Ag7In3 in P3m1 was studied in LDA, where its density of states within about 0.4 eV of the Fermi level equals 0.312 states/eV per atom.

Zr4CN3 in No. 221 was studied in PBE, where its density of states within about 0.4 eV of the Fermi level equals 0.286 states/eV per atom.

B20 AuBe was studied in PBEsol (remark: doubtful: the average over energy may be far from the value at the Fermi level itself, and can even change the other way), where its density of states within about 0.4 eV of the Fermi level equals 0.209 states/eV per atom.

PbGe7 in No. 156 was studied in PBEsol, where its density of states within about 0.4 eV of the Fermi level equals 0.142 states/eV per atom.

Mg2AuAgZn2 in No. 187 was studied in PBEsol, where its density of states within about 0.4 eV of the Fermi level equals 0.253 states/eV per atom.

A substitutional Zn impurity at the Zr site (Zn_Zr) in ZrHg3 in No. 221 (substitution level 1/8) was studied in PBE, where its density of states within about 0.4 eV of the Fermi level equals 0.637 states/eV per atom.

Within PBEsol, TaNb2N3 in No. 38 is found to have a density of states within about 0.4 eV of the Fermi level of 0.146 states/eV per atom.

A neutral Li vacancy in InLiO in Cmmm (under -0.8% of biaxial strain in the (110) plane (on the ordered crystal's own axes), 24-atom cell) was studied in WC, where its density of states within about 0.4 eV of the Fermi level equals 0.193 states/eV per atom.